Calculated properties

Within DFT-LDA, Ta2Rh2In in I4/mmm is found to have an electronic density of states near the Fermi level (within about 0.2 eV) of 0.727 states/eV per atom.

Y3Ag3Si2Ge in P-62m was studied in vdW-DF, where its electronic density of states near the Fermi level (within about 0.2 eV) equals 0.154 states/eV per atom.